Relaxed structures from a DFT study of these cases:
- an O vacancy with added F near the interface of amorphous ZrO2 on amorphous SiO2
- an O vacancy near the interface of amorphous ZrO2 on amorphous SiO2

They can include metastable forms and reference structures, such as a clean host or a free molecule. Learned potentials proposed many of the starting structures, and made any amorphous part.

A periodic cell (FO150Si35Zr40, net moment 1 μB), relaxed in r2SCAN:
226
Lattice="11 0 0 0 11 0 0 0 24.5741" pbc="T T T"
Zr 7.979 7.333 0.145
Si 7.953 2.341 0.222
O 6.958 3.64 0.207
Zr 3.217 10.835 0.18
O 0.62 8.738 0.486
O 1.168 3.295 0.593
Zr 4.257 7.664 0.851
O 7.004 1.21 0.96
O 9.287 2.773 1.067
Zr 10.573 4.687 1.148
O 1.55 0.324 1.245
O 6.186 8.031 1.264
Zr 10.742 10.394 1.348
O 8.962 8.694 1.438
O 8.693 5.823 1.473
Zr 7.214 10.067 1.529
O 3.927 0.903 1.85
O 3.27 9.246 1.937
O 8.994 0.129 2.086
Zr 2.192 2.154 2.123
O 0.611 5.929 2.307
O 4.151 3.384 2.522
O 3.454 6.719 2.484
Zr 5.642 1.968 2.721
O 0.189 1.528 2.991
O 7.37 3.021 3.011
O 0.195 9.159 3.001
O 5.778 10.8 2.962
Zr 9.254 1.924 3.165
O 9.81 4.159 3.239
Zr 7.86 5.001 3.202
Zr 1.679 7.699 3.253
O 7.506 9.16 3.385
O 1.6 3.564 3.474
Zr 9.331 8.32 3.484
Zr 3.687 10.466 3.533
Zr 3.956 5.087 3.696
O 5.944 5.508 3.667
O 2.557 1.055 3.974
Zr 0.359 5.055 4.391
O 8.326 6.667 4.35
O 8.181 0.64 4.451
O 10.923 7.163 4.498
O 2.199 6.03 4.639
O 2.724 8.8 4.574
O 5.398 1.716 4.682
Zr 6.664 10.172 4.932
Zr 1.144 2.053 5.083
O 10.001 2.397 5.262
O 4.66 10.232 5.282
O 3.881 3.896 5.382
O 9.27 9.118 5.406
O 7.605 4.427 5.501
O 6.169 8.223 5.555
O 0.299 0.207 5.708
O 4.488 6.322 5.656
Zr 6.553 6.25 5.752
O 1.267 3.94 5.903
O 10.169 5.344 6.116
Zr 9.225 0.392 6.169
Zr 4.156 8.42 6.248
Zr 4.495 2.222 6.42
Zr 9.868 7.36 6.362
O 2.446 1.655 6.716
Zr 9.034 3.681 6.666
Zr 2.795 5.2 6.669
O 7.314 10.692 6.801
O 8.061 6.794 7.15
O 0.539 8.112 7.219
O 8.43 1.865 7.295
Zr 0.921 10.162 7.263
O 2.847 9.736 7.444
O 3.251 7.04 7.613
O 4.906 0.598 7.655
O 5.967 2.918 7.695
O 9.897 10.384 7.866
O 3.469 3.724 8.031
O 5.133 8.812 8.013
O 1.29 5.552 8.092
O 0.08 3.052 8.171
O 5.863 5.795 8.223
Zr 6.8 1.019 8.362
O 8.84 4.276 8.621
Zr 1.898 2.292 8.658
O 1.047 0.44 8.822
Zr 1.712 7.449 8.909
Zr 7.841 6.094 9.1
Zr 4.022 10.403 9.106
Zr 10.886 4.676 9.348
O 9.877 6.591 9.265
Zr 5.15 4.047 9.38
Zr 4.931 7.415 9.437
O 3.432 1.369 9.691
O 8.477 1.14 9.796
O 3.209 8.556 9.792
O 0.47 8.973 9.752
O 6.087 10.517 9.757
O 6.975 7.689 9.899
Zr 10.191 10.829 9.859
O 3.81 5.838 10.082
O 6.034 2.264 10.196
O 6.915 4.685 10.345
O 1.46 3.599 10.442
O 1.107 6.283 10.59
Zr 8.037 2.954 10.723
O 9.118 9.321 10.816
O 9.89 3.805 11.045
Zr 10.456 7.686 11.016
Zr 7.091 9.421 11.132
O 10.937 1 11.235
O 4.067 3.713 11.216
O 5.138 8.368 11.431
O 3.914 10.632 11.483
Zr 4.263 1.722 11.607
Zr 2.664 5.141 11.654
O 8.924 6.605 11.87
Zr 0.304 2.709 12.068
Si 4.214 9.32 12.38
O 7.417 10.895 12.388
O 2.44 1.997 12.575
O 7.999 2.435 12.607
O 0.436 7.702 12.716
O 5.555 1.627 13.088
O 7.257 8.154 13.056
Si 7.113 1.222 13.249
O 1.032 4.458 13.17
O 2.949 8.688 13.163
O 3.552 5.948 13.272
Si 8.373 6.971 13.322
O 5.258 9.727 13.596
O 1.756 10.815 13.877
Si 1.848 1.399 13.994
O 0.364 2.013 13.972
O 7.713 5.742 14.129
Si 0.057 7.552 14.268
O 9.443 7.692 14.31
Si 6.263 8.673 14.287
Si 2.201 9.394 14.436
Si 4.411 6.078 14.636
O 9.722 4.216 14.663
Si 0.325 4.606 14.661
O 5.472 7.332 14.677
O 7.518 0.963 14.796
O 5.126 4.626 14.833
O 0.473 6.179 14.975
O 0.886 8.691 15.037
O 2.86 1.789 15.165
Si 8.399 4.886 15.331
O 7.259 9.383 15.345
O 3.245 9.504 15.646
Si 7.854 10.826 15.878
O 0.949 3.892 15.959
O 7.297 3.878 15.987
O 3.625 6.349 16.053
Si 5.668 3.854 16.159
O 5.107 2.34 16.328
O 9.428 10.955 16.304
O 8.87 5.911 16.507
Si 3.585 1.856 16.602
O 0.384 1.582 17.163
Si 3.545 9.868 17.174
O 7.106 0.065 17.284
Si 1.127 3.038 17.31
O 3.448 0.457 17.376
O 5.018 4.618 17.444
O 5.071 9.488 17.446
O 2.725 2.878 17.509
Si 4.313 6.079 17.508
Si 10.063 0.741 17.592
O 5.584 7.009 17.872
Si 9.155 5.855 18.089
O 9.012 1.802 18.215
O 2.623 9.034 18.194
Si 6.304 10.086 18.263
O 9.511 4.317 18.454
O 3.203 6.434 18.637
O 10.351 6.815 18.557
O 0.748 3.807 18.716
O 7.16 8.809 18.799
O 10.336 10.684 18.79
O 7.863 6.258 18.95
F 7.166 3.395 18.954
Si 6.644 7.286 19.046
Si 8.707 3.085 19.104
Si 2.731 7.853 19.3
O 5.853 10.987 19.524
Si 10.749 7.348 20.036
O 1.308 7.696 19.984
Si 9.798 10.291 20.27
O 9.916 8.69 20.417
O 6.038 7.075 20.533
O 3.775 8.322 20.469
O 8.276 10.779 20.541
O 9.042 2.894 20.683
Si 6.769 0.294 20.811
O 6.739 1.857 21.18
O 10.456 6.233 21.191
O 10.702 0.049 21.372
Si 4.738 7.428 21.423
Si 7.91 2.756 21.84
O 3.895 6.123 21.861
O 6.075 10.562 22.055
O 7.371 4.221 22.233
Si 0.234 0.401 22.841
O 0.784 1.937 22.838
Si 10.58 6.593 22.78
O 0.918 7.565 22.77
O 5.274 8.216 22.764
O 2.372 4.144 22.944
Si 3.66 5.131 23.133
O 1.53 10.344 23.105
O 8.366 2.04 23.237
O 4.935 4.135 23.214
O 9.271 7.391 23.251
Si 6.021 9.572 23.287
Si 6.454 4.557 23.532
Si 1.833 2.821 23.706
Si 1.443 8.751 23.701
O 10.721 5.373 23.857
O 6.604 6.085 23.947
O 3.03 8.74 24.041
O 7.449 9.334 24.001
O 10.261 0.082 24.064
O 3.014 1.808 24.179
O 3.603 6.035 24.459
O 5.181 10.2 24.541

A periodic cell (FO150Si35Zr40, net moment 1 μB), relaxed in r2SCAN:
226
Lattice="11 0 0 0 11 0 0 0 24.5741" pbc="T T T"
O 6.979 3.692 0.043
Zr 8.038 7.367 0.098
Si 7.951 2.381 0.167
Zr 3.267 10.779 0.209
O 1.192 3.258 0.541
O 0.72 8.727 0.521
O 6.996 1.264 0.921
Zr 4.316 7.6 0.893
O 9.266 2.816 1.052
Zr 10.592 4.646 1.141
O 6.238 7.996 1.23
O 1.598 0.288 1.261
O 9.011 8.735 1.402
Zr 10.766 10.396 1.355
O 8.71 5.856 1.476
Zr 7.231 10.085 1.487
O 3.955 0.884 1.87
O 3.344 9.239 1.936
O 8.986 0.155 2.028
Zr 2.211 2.128 2.096
O 0.631 5.897 2.296
O 4.152 3.368 2.524
O 3.451 6.689 2.492
Zr 5.652 1.958 2.719
O 0.174 1.488 2.94
O 7.366 3.034 2.992
O 0.197 9.151 3.007
O 5.817 10.791 2.952
Zr 9.247 1.918 3.14
O 9.809 4.147 3.232
Zr 7.873 5.011 3.186
Zr 1.673 7.68 3.25
O 7.517 9.123 3.33
Zr 9.334 8.285 3.439
O 1.58 3.522 3.456
Zr 3.712 10.455 3.538
Zr 3.968 5.06 3.711
O 5.953 5.493 3.677
O 2.553 1.03 3.965
O 8.188 0.615 4.423
Zr 0.37 5.026 4.379
O 8.344 6.644 4.365
O 10.931 7.14 4.47
O 2.203 6.001 4.642
O 2.732 8.777 4.562
O 5.38 1.692 4.674
Zr 6.696 10.111 4.906
Zr 1.148 2.019 5.07
O 10.008 2.366 5.241
O 4.693 10.186 5.272
O 3.872 3.858 5.383
O 9.252 9.098 5.362
O 7.617 4.398 5.517
O 6.18 8.171 5.536
O 0.303 0.172 5.693
O 4.49 6.278 5.667
Zr 6.556 6.201 5.777
O 1.263 3.904 5.894
Zr 9.23 0.366 6.143
O 10.178 5.324 6.099
Zr 4.162 8.377 6.238
Zr 9.856 7.34 6.321
Zr 4.487 2.179 6.418
O 2.438 1.614 6.715
Zr 9.061 3.65 6.662
Zr 2.786 5.16 6.674
O 7.326 10.653 6.778
O 8.077 6.773 7.158
O 0.516 8.082 7.213
O 8.429 1.835 7.274
Zr 0.924 10.131 7.252
O 2.85 9.695 7.434
O 4.916 0.544 7.64
O 3.232 7.005 7.604
O 5.962 2.868 7.691
O 9.899 10.359 7.853
O 3.464 3.681 8.03
O 5.136 8.75 8.002
O 1.278 5.516 8.096
O 0.088 3.014 8.176
O 5.875 5.751 8.201
Zr 6.809 0.968 8.345
O 8.854 4.235 8.618
Zr 1.899 2.248 8.667
O 1.05 0.395 8.824
Zr 1.698 7.41 8.907
Zr 7.843 6.043 9.094
Zr 4.03 10.352 9.09
O 9.869 6.533 9.315
Zr 5.163 3.998 9.365
Zr 10.896 4.632 9.373
Zr 4.926 7.37 9.448
O 3.445 1.309 9.669
O 6.093 10.449 9.742
O 8.482 1.1 9.776
O 3.212 8.508 9.791
O 0.46 8.933 9.755
Zr 10.192 10.79 9.85
O 6.957 7.621 9.922
O 3.838 5.78 10.069
O 6.046 2.206 10.19
O 6.927 4.627 10.335
O 1.459 3.552 10.459
O 1.125 6.242 10.597
Zr 8.055 2.898 10.723
O 9.113 9.295 10.823
Zr 10.444 7.645 11.025
O 9.895 3.774 11.072
Zr 7.081 9.356 11.139
O 10.912 0.989 11.226
O 4.079 3.65 11.185
O 5.125 8.327 11.484
O 3.915 10.585 11.494
Zr 4.294 1.664 11.576
Zr 2.7 5.077 11.659
O 8.895 6.639 11.923
Zr 0.308 2.664 12.108
Si 4.202 9.296 12.424
O 7.332 10.862 12.353
O 2.451 1.926 12.508
O 8.011 2.361 12.606
O 0.431 7.645 12.713
O 5.54 1.636 13.108
Si 7.085 1.179 13.248
O 1.205 4.389 13.228
O 7.241 8.157 13.156
O 2.923 8.698 13.232
O 3.675 5.825 13.255
Si 8.373 6.982 13.391
O 5.213 9.709 13.667
Si 1.986 1.5 14.024
O 0.432 1.903 13.979
O 7.739 5.738 14.19
Si 0.077 7.566 14.271
O 2.209 10.945 14.254
O 9.855 4.254 14.357
O 9.464 7.665 14.38
Si 6.201 8.639 14.36
Si 2.266 9.386 14.566
Si 0.426 4.627 14.669
Si 4.403 6.023 14.683
O 5.396 7.315 14.744
O 7.47 0.836 14.777
O 0.805 8.828 14.947
O 2.92 2.334 15.04
O 0.573 6.207 14.981
O 5.244 4.692 15.061
Si 8.529 4.706 15.173
O 7.499 3.495 15.5
O 7.125 9.311 15.499
O 3.153 9.168 15.895
O 3.398 6.238 15.95
Si 7.685 10.787 15.962
Si 6.015 3.762 16.113
O 0.74 3.872 16.071
Si 3.536 2.101 16.517
O 5.097 2.499 16.492
O 8.998 5.457 16.535
O 9.229 10.866 16.458
O 3.375 0.568 16.906
O 0.357 1.365 17.062
Si 3.317 10.025 17.249
O 6.809 0.17 17.263
Si 0.947 2.879 17.337
F 6.369 4.485 17.473
Si 3.838 6.305 17.512
O 2.551 2.853 17.566
Si 10.025 0.621 17.655
O 5.285 7.002 17.706
O 4.736 9.625 17.842
O 4.049 4.799 18.146
Si 8.942 5.724 18.131
O 2.718 7.087 18.341
O 9.163 1.804 18.384
O 2.254 9.653 18.411
Si 6.094 10.257 18.373
O 7.671 6.54 18.599
O 10.229 6.581 18.637
O 0.234 3.367 18.717
Si 6.374 7.395 18.847
O 6.918 8.925 18.754
O 10.316 10.548 18.834
O 8.821 4.334 18.92
Si 9.721 3.064 19.252
Si 2.395 8.316 19.331
O 5.836 0.184 19.661
Si 10.555 7.309 20.047
O 1.007 7.99 20.023
O 5.747 7.102 20.308
Si 9.745 10.178 20.31
O 9.59 8.569 20.403
O 3.529 8.507 20.488
O 8.283 10.791 20.584
Si 6.865 0.497 20.855
O 9.588 2.804 20.859
O 7.071 2.083 20.982
O 10.474 6.198 21.238
Si 4.586 7.589 21.32
O 10.757 10.839 21.398
Si 8.258 2.822 21.798
O 3.781 6.314 21.904
O 7.739 4.306 22.166
O 6.198 10.95 22.218
O 5.328 8.467 22.492
Si 0.337 0.325 22.818
O 0.926 1.856 22.772
O 5.136 4.267 22.83
Si 10.654 6.576 22.812
O 1.033 7.479 22.814
O 2.527 4.106 22.95
Si 3.792 5.155 23.054
O 1.636 10.275 23.118
O 8.457 2.033 23.22
Si 6.073 9.713 23.221
Si 6.631 4.631 23.319
O 9.42 7.469 23.295
Si 1.924 2.784 23.681
O 6.748 6.161 23.746
Si 1.536 8.684 23.73
O 10.738 5.332 23.859
O 7.474 9.351 23.952
O 10.368 0.072 24.059
O 3.128 8.646 24.059
O 3.081 1.779 24.224
O 3.861 5.919 24.473
O 5.237 10.211 24.544

A periodic cell (FO150Si35Zr40, net moment 1 μB), relaxed in r2SCAN:
226
Lattice="11 0 0 0 11 0 0 0 24.5741" pbc="T T T"
O 7.046 3.699 0.097
Zr 8.064 7.36 0.124
Si 8.013 2.385 0.215
Zr 3.297 10.78 0.234
O 0.766 8.716 0.517
O 1.239 3.285 0.556
O 7.046 1.262 0.941
Zr 4.344 7.599 0.907
O 9.324 2.815 1.105
Zr 10.63 4.653 1.177
O 6.264 7.994 1.245
O 1.61 0.303 1.271
Zr 10.796 10.375 1.33
O 9.049 8.737 1.406
O 8.738 5.86 1.5
Zr 7.266 10.089 1.498
O 3.983 0.883 1.887
O 3.365 9.248 1.945
O 9.04 0.153 2.035
Zr 2.249 2.147 2.108
O 0.647 5.926 2.319
O 4.183 3.366 2.523
O 3.464 6.692 2.499
Zr 5.683 1.959 2.736
O 0.22 1.544 2.985
O 7.399 3.031 3.01
O 0.223 9.156 3.003
O 5.843 10.791 2.962
Zr 9.277 1.921 3.161
Zr 7.885 5.014 3.209
O 9.833 4.163 3.261
Zr 1.694 7.692 3.257
O 7.538 9.115 3.323
Zr 9.359 8.288 3.441
O 1.638 3.574 3.453
Zr 3.733 10.467 3.552
Zr 3.957 5.05 3.718
O 5.955 5.481 3.687
O 2.583 1.049 3.979
O 8.196 0.608 4.418
Zr 0.379 5.054 4.398
O 8.359 6.652 4.373
O 10.943 7.161 4.49
O 2.741 8.797 4.573
O 5.387 1.704 4.68
O 2.21 6.023 4.658
Zr 6.715 10.093 4.907
Zr 1.148 2.03 5.056
O 10.005 2.362 5.25
O 4.714 10.192 5.281
O 3.869 3.866 5.394
O 9.243 9.11 5.357
O 7.631 4.407 5.515
O 6.179 8.163 5.532
O 0.298 0.178 5.674
O 4.484 6.283 5.673
Zr 6.543 6.194 5.78
O 1.26 3.913 5.896
Zr 9.225 0.372 6.146
O 10.179 5.343 6.12
Zr 4.161 8.381 6.242
Zr 9.84 7.353 6.327
Zr 4.472 2.178 6.418
O 2.423 1.611 6.708
Zr 9.071 3.649 6.667
Zr 2.779 5.172 6.686
O 7.32 10.653 6.779
O 8.059 6.786 7.156
O 0.505 8.084 7.224
Zr 0.924 10.133 7.225
O 8.41 1.84 7.265
O 2.847 9.706 7.429
O 4.9 0.546 7.642
O 3.202 7.023 7.594
O 5.94 2.873 7.686
O 9.891 10.335 7.829
O 3.438 3.677 8.027
O 5.126 8.747 8.009
O 0.045 3.029 8.142
O 1.266 5.517 8.121
O 5.841 5.755 8.188
Zr 6.794 0.968 8.34
Zr 1.859 2.248 8.645
O 8.815 4.233 8.614
O 1.015 0.397 8.794
Zr 1.676 7.416 8.92
Zr 7.808 6.046 9.078
Zr 4.018 10.359 9.092
Zr 5.125 3.991 9.361
Zr 10.85 4.633 9.364
O 9.821 6.521 9.356
Zr 4.905 7.364 9.449
O 3.403 1.32 9.657
O 6.081 10.453 9.742
O 8.455 1.098 9.764
O 3.192 8.511 9.787
O 0.435 8.922 9.772
Zr 10.162 10.76 9.829
O 6.945 7.612 9.936
O 3.777 5.783 10.048
O 6.004 2.209 10.178
O 6.882 4.638 10.326
O 1.411 3.538 10.434
O 1.076 6.248 10.624
Zr 8.003 2.906 10.699
O 9.077 9.272 10.806
O 9.854 3.753 11.044
Zr 10.421 7.646 11.068
Zr 7.063 9.37 11.149
O 10.897 0.939 11.2
O 4.029 3.654 11.181
O 3.88 10.581 11.442
O 5.116 8.318 11.454
Zr 4.22 1.673 11.58
Zr 2.612 5.072 11.616
Zr 0.248 2.63 12.073
O 8.939 6.628 12.056
O 7.371 10.891 12.345
Si 4.184 9.295 12.369
O 2.381 1.906 12.524
O 7.943 2.419 12.589
O 0.4 7.787 12.757
O 5.497 1.602 13.073
Si 7.058 1.203 13.221
O 1.028 4.351 13.195
O 3.499 5.929 13.18
O 7.266 8.214 13.17
O 2.933 8.684 13.191
Si 8.389 7.05 13.491
O 5.218 9.747 13.576
O 0.312 1.869 13.943
Si 1.855 1.433 14.013
O 2.023 10.866 14.18
O 7.706 5.862 14.341
Si 0.075 7.585 14.315
Si 6.169 8.684 14.327
O 9.649 4.166 14.461
O 9.469 7.787 14.461
Si 2.318 9.348 14.55
Si 0.246 4.569 14.639
Si 4.325 6.062 14.557
O 5.369 7.324 14.609
O 7.467 0.934 14.762
O 5.061 4.629 14.788
O 0.437 6.145 14.915
O 2.776 2.196 15.08
O 0.963 8.674 15.099
Si 8.395 4.765 15.321
O 7.043 9.403 15.486
O 3.394 9.287 15.753
O 7.214 3.814 15.913
O 3.46 6.331 15.922
Si 7.661 10.868 15.938
O 0.679 3.865 16.031
Si 5.598 3.918 16.154
O 4.95 2.454 16.44
O 9.209 10.911 16.447
Si 3.4 2.014 16.558
O 9.114 5.465 16.593
O 3.105 0.522 17.068
O 0.313 1.421 17.071
Si 3.365 9.953 17.223
O 6.833 0.299 17.25
Si 0.904 2.936 17.326
O 5.002 4.823 17.38
Si 4.187 6.23 17.377
O 2.507 2.925 17.565
O 5.337 7.342 17.64
Si 9.998 0.658 17.656
O 4.776 9.838 17.919
Si 8.966 5.774 18.154
O 2.361 9.126 18.181
O 9.148 1.827 18.436
O 7.661 6.597 18.442
Si 6.171 10.396 18.394
O 3.085 6.53 18.527
O 0.189 3.449 18.701
O 10.249 6.58 18.686
O 7.021 9.061 18.75
F 6.85 3.777 18.844
Si 6.45 7.543 18.796
O 10.332 10.573 18.813
O 8.815 4.397 19.009
Si 2.602 7.919 19.246
Si 9.717 3.084 19.289
O 5.964 0.286 19.705
O 1.223 7.647 19.976
Si 10.688 7.244 20.089
O 5.912 7.142 20.273
Si 9.858 10.199 20.321
O 3.656 8.393 20.4
O 9.853 8.59 20.444
O 8.382 10.747 20.672
Si 6.979 0.501 20.924
O 9.657 2.845 20.897
O 7.178 2.076 21.09
O 10.492 6.157 21.284
Si 4.722 7.551 21.292
O 10.883 10.911 21.359
Si 8.351 2.847 21.87
O 3.939 6.263 21.88
O 7.816 4.326 22.231
O 6.257 10.942 22.249
O 5.391 8.459 22.482
Si 0.408 0.343 22.817
O 0.983 1.876 22.799
Si 10.681 6.577 22.844
O 1.054 7.498 22.8
O 5.2 4.217 22.889
O 2.59 4.111 22.954
Si 3.871 5.139 23.062
O 1.697 10.284 23.13
Si 6.113 9.702 23.239
O 8.57 2.061 23.285
O 9.441 7.466 23.314
Si 6.687 4.623 23.369
Si 1.98 2.803 23.705
Si 1.583 8.686 23.726
O 6.764 6.16 23.777
O 10.782 5.348 23.903
O 10.412 0.047 24.026
O 7.509 9.346 23.979
O 3.171 8.639 24.061
O 3.123 1.794 24.264
O 3.902 5.927 24.469
O 5.264 10.201 24.553

A periodic cell (FO150Si35Zr40, charge +1), relaxed in r2SCAN:
226
Lattice="11 0 0 0 11 0 0 0 24.5741" pbc="T T T"
O 6.976 3.691 0.069
Zr 8.027 7.371 0.089
Si 7.949 2.381 0.185
Zr 3.253 10.764 0.222
O 0.723 8.699 0.504
O 1.178 3.275 0.568
O 6.998 1.264 0.948
Zr 4.317 7.595 0.888
O 9.262 2.822 1.074
Zr 10.569 4.656 1.138
O 6.233 8.005 1.235
O 1.575 0.274 1.285
Zr 10.748 10.354 1.309
O 9.014 8.739 1.398
O 8.701 5.868 1.488
Zr 7.225 10.088 1.491
O 3.942 0.879 1.89
O 3.336 9.241 1.938
O 9.003 0.155 2.033
Zr 2.203 2.115 2.094
O 0.619 5.892 2.317
O 4.119 3.374 2.542
O 3.443 6.691 2.493
Zr 5.638 1.967 2.719
O 0.184 1.539 2.959
O 7.357 3.039 3.01
O 0.196 9.147 2.996
O 5.811 10.796 2.964
Zr 9.228 1.923 3.143
O 9.795 4.152 3.247
Zr 7.865 5.02 3.195
Zr 1.674 7.69 3.25
O 7.511 9.118 3.325
Zr 9.331 8.288 3.433
O 1.548 3.501 3.529
Zr 3.71 10.454 3.544
Zr 3.97 5.082 3.716
O 5.947 5.504 3.697
O 2.534 1.017 3.972
O 8.173 0.616 4.422
Zr 0.34 5.052 4.372
O 8.352 6.648 4.373
O 10.93 7.16 4.48
O 2.193 6.001 4.641
O 2.738 8.778 4.568
O 5.353 1.718 4.67
Zr 6.694 10.103 4.905
Zr 1.119 1.98 5.071
O 9.996 2.355 5.248
O 4.692 10.204 5.288
O 3.833 3.87 5.391
O 9.226 9.107 5.36
O 7.617 4.412 5.53
O 6.17 8.174 5.546
O 0.283 0.145 5.686
O 4.477 6.29 5.674
Zr 6.551 6.202 5.801
O 1.264 3.916 5.898
Zr 9.211 0.361 6.147
O 10.189 5.325 6.106
Zr 4.159 8.397 6.249
Zr 9.851 7.359 6.318
Zr 4.463 2.189 6.412
O 2.417 1.619 6.711
Zr 9.06 3.647 6.675
Zr 2.808 5.203 6.693
O 7.304 10.663 6.781
O 8.081 6.782 7.159
O 0.51 8.09 7.214
O 8.42 1.838 7.279
Zr 0.904 10.14 7.272
O 2.83 9.707 7.458
O 4.898 0.558 7.646
O 3.242 7.03 7.622
O 5.941 2.874 7.684
O 9.872 10.348 7.85
O 3.451 3.695 8.024
O 5.128 8.776 8.015
O 0.083 3.087 8.054
O 1.281 5.539 8.09
O 5.869 5.766 8.182
Zr 6.797 0.983 8.354
O 8.843 4.246 8.621
Zr 1.884 2.266 8.662
O 0.984 0.45 8.812
Zr 1.691 7.435 8.916
Zr 7.835 6.066 9.098
Zr 4.032 10.351 9.111
O 9.86 6.544 9.33
Zr 5.144 4.01 9.372
Zr 10.872 4.659 9.364
Zr 4.923 7.373 9.451
O 3.422 1.324 9.643
O 6.091 10.476 9.745
O 8.466 1.124 9.775
O 3.205 8.51 9.803
O 0.456 8.95 9.751
O 6.962 7.646 9.91
Zr 10.155 10.802 9.857
O 3.825 5.786 10.074
O 6.02 2.228 10.18
O 6.901 4.655 10.331
O 1.418 3.546 10.418
O 1.107 6.244 10.594
Zr 8.021 2.925 10.727
O 9.105 9.296 10.829
O 9.876 3.776 11.041
Zr 10.445 7.661 11.052
O 10.89 0.972 11.233
O 4.037 3.651 11.17
Zr 7.082 9.386 11.158
O 5.133 8.335 11.447
O 3.888 10.589 11.444
Zr 4.246 1.674 11.59
Zr 2.659 5.076 11.656
O 8.915 6.649 11.954
Zr 0.268 2.661 12.105
O 7.363 10.921 12.331
Si 4.197 9.3 12.375
O 2.406 1.939 12.516
O 7.968 2.429 12.611
O 0.442 7.664 12.733
O 5.511 1.629 13.079
O 7.272 8.218 13.135
Si 7.07 1.22 13.246
O 1.096 4.381 13.218
O 3.625 5.827 13.231
O 2.942 8.673 13.183
Si 8.385 7.029 13.415
O 5.229 9.753 13.58
Si 1.912 1.458 14.018
O 0.365 1.892 13.963
O 2.095 10.888 14.145
O 7.715 5.818 14.226
Si 0.084 7.556 14.296
Si 6.198 8.689 14.317
O 9.725 4.207 14.422
O 9.475 7.738 14.387
Si 2.302 9.358 14.527
Si 4.383 6.073 14.638
O 5.399 7.346 14.628
Si 0.308 4.587 14.674
O 7.47 0.895 14.769
O 0.483 6.161 14.979
O 0.904 8.734 15.017
O 2.847 2.218 15.073
O 5.176 4.731 15.087
Si 8.398 4.727 15.228
O 7.086 9.37 15.474
O 7.249 3.657 15.609
O 3.318 9.254 15.771
O 3.401 6.442 15.903
Si 7.665 10.838 15.951
O 0.694 3.851 16.065
Si 5.73 3.903 16.436
O 5.02 2.433 16.492
O 9.206 10.888 16.456
Si 3.473 2.029 16.555
O 8.951 5.45 16.576
O 3.226 0.524 17.04
O 0.33 1.372 17.055
Si 3.344 9.954 17.221
O 6.797 0.219 17.254
Si 0.923 2.88 17.341
O 4.487 4.706 17.443
Si 4.02 6.259 17.397
O 2.523 2.867 17.571
O 5.395 7.095 17.635
Si 10.008 0.628 17.658
F 6.611 4.074 17.796
O 4.761 9.652 17.872
Si 8.944 5.705 18.167
O 2.281 9.299 18.242
O 9.162 1.799 18.428
Si 6.127 10.292 18.374
O 2.972 6.727 18.518
O 10.241 6.565 18.623
O 0.242 3.356 18.739
O 7.687 6.529 18.656
O 6.987 8.97 18.736
Si 6.429 7.45 18.84
O 10.325 10.541 18.818
O 8.865 4.344 19.006
Si 9.742 3.05 19.295
Si 2.494 8.077 19.292
O 5.882 0.19 19.679
Si 10.601 7.253 20.04
O 1.107 7.778 19.988
O 5.775 7.14 20.286
Si 9.793 10.171 20.306
O 9.711 8.561 20.411
O 3.551 8.477 20.471
O 8.324 10.754 20.628
Si 6.912 0.489 20.872
O 9.63 2.788 20.905
O 7.119 2.074 20.995
O 10.451 6.162 21.245
Si 4.617 7.588 21.316
O 10.816 10.856 21.371
Si 8.289 2.816 21.824
O 3.829 6.303 21.907
O 7.761 4.298 22.197
O 6.22 10.961 22.231
O 5.341 8.472 22.497
Si 0.36 0.331 22.805
O 0.943 1.863 22.794
O 5.146 4.245 22.844
Si 10.643 6.575 22.803
O 1.022 7.483 22.787
O 2.537 4.109 22.971
Si 3.812 5.148 23.058
O 1.655 10.279 23.133
Si 6.073 9.725 23.225
O 8.466 2.026 23.25
Si 6.639 4.619 23.332
O 9.412 7.472 23.294
Si 1.922 2.8 23.71
Si 1.542 8.673 23.712
O 6.744 6.153 23.757
O 10.733 5.345 23.871
O 10.372 0.057 24.029
O 7.469 9.361 23.971
O 3.13 8.633 24.057
O 3.059 1.797 24.302
O 3.876 5.913 24.48
O 5.226 10.223 24.545
